| Formula | Space group | Case | Theory | Remark | Result |
|---|---|---|---|---|---|
| alpha-Al2O3 | R-3c | Ga on Al's site next to interstitial H, charge 0, spin 1/2, about C3 symmetry, nucleus: Al with 6 O at 1.85 to 1.99 Å, 2.79 Å from the atom with the most spin, mean of 6 alike | HSE | this charge is never the stable one | ²⁷Al nuclear quadrupole coupling constant (NQCC) 1.90 MHz; ηQ 0.67; local spin population from Voronoi analysis -0.001 electrons |
| wurtzite AlN | P63mc | Cr on Al's site, charge -2, spin 5/2, about C3v symmetry, nucleus: Al with 4 N at 1.87 to 1.90 Å, 5.3 Å from the atom with the most spin, mean of 6 alike | HSE | - | ²⁷Al nuclear quadrupole coupling constant (NQCC) 2.18 MHz; ηQ 0.80; local spin population from Voronoi analysis 0.002 electrons; integrated s spin density inside the atomic PAW sphere 0.001 electrons; p-orbital spin population in the atom's PAW sphere 0.001 electrons |